Computed values

one helium atom introduced into the amorphous TiN structure, in one cell, at the highest saddle of the easiest endless path, with nearby atoms N 1.96, N 2.01, N 2.13, Ti 2.14, Ti 2.16, Ti 2.17 Å away by r²SCAN (remark: a learned potential made the glass) -> imaginary vibrational wavenumber of the helium atom in a frozen host matrix, lowest of three modes 415 cm⁻¹, He vibrational frequency (host atoms fixed, middle of three modes) 619 cm⁻¹, highest of the three normal-mode frequencies of helium in a rigid host 873 cm⁻¹